First-principles data

a-SiO2 with an OH site density of 4.1 sites/nm², HfI4 adsorbed on a full inhibitor layer of (dimethylamino)trimethylsilane (bound by SiMe3(NMe2) + H* → SiC3H9* + C2H7N; 2.8 per nm²), less one molecule per cell,, 1.45 nm² supercell by ωB97M-V//r2SCAN+rVV10 (remark: not checked against measurements; one patch of a glass that a learned potential made; the slab has a lower form) => E_ads of the molecule (negative = bound) -0.97 eV
a-HfO2 with an OH site density of 6.7 sites/nm², trimethoxy(propyl)silane adsorbed, 1.19 nm² supercell by HSE06-D3(BJ)//r2SCAN+rVV10 (remark: not checked against measurements; one patch of a glass that a learned potential made) => E_ads of the molecule (negative = bound) -1.63 eV
a-Al2O3 with an OH site density of 7.2 sites/nm², isopropoxodimethylaluminium adsorbed, 1.11 nm² supercell by rev-vdW-DF2//r2SCAN+rVV10 (remark: not checked against measurements; includes a surface proton's move; one patch of a glass that a learned potential made; the slab has a lower form) => E_ads of the molecule (negative = bound) -2.31 eV
NH2/NH-terminated amorphous Si3N4 (4.3 NH2/nm², 4.3 NH/nm²), MoCl5 adsorbed on a full inhibitor layer of CF3COOH (bound by CF3COOH + NH2* → C2O2F3* + NH3; 3.4 per nm²), less one molecule per cell,, 1.16 nm² supercell by optB88-vdW//r2SCAN+rVV10 (remark: not checked against measurements; one patch of a glass that a learned potential made; the slab has a lower form) => E_ads of the molecule (negative = bound) -1.21 eV
clean Ru(0001), tricarbonyl(2,3-dimethylbutadiene)ruthenium adsorbed on a full inhibitor layer of butylphosphonic acid (bound by BuPO3H2 → PC4H10O3* + ½ H2; 5.7 per nm²), less one molecule per cell,, 1.57 nm² supercell by optB88-vdW//r2SCAN+rVV10 (remark: not checked against measurements; the reference layer relaxed to a lower form) => E_ads of the molecule (negative = bound) -0.62 eV
clean Cu(111), H2O adsorbed on a full inhibitor layer of acetic acid (bound by AcOH → C2H3O2* + ½ H2; 6.7 per nm²), 1.48 nm² supercell by RPBE//r2SCAN+rVV10 (remark: r2SCAN+rVV10 missed its lab check on layers' densities and losses; includes a rearrangement of the surface) => E_ads of the molecule (negative = bound) 0.70 eV
clean W(110), (cyclopentadienyl)tris(dimethylamido)hafnium adsorbed on a full inhibitor layer of butanethiol (bound by BuSH → C4H9* + S* + ½ H2; 2.7 per nm²), less one molecule per cell,, 1.48 nm² supercell by r2SCAN+rVV10 (remark: not checked against measurements) => E_ads of the molecule (negative = bound) -1.31 eV
clean Mo(110), bis(ethylcyclopentadienyl)ruthenium adsorbed on a full inhibitor layer of butanal (bound by butanal → C4H7O* + ½ H2; 5.9 per nm²), 1.54 nm² supercell by optB88-vdW//r2SCAN+rVV10 (remark: not checked against measurements) => E_ads of the molecule (negative = bound) -0.78 eV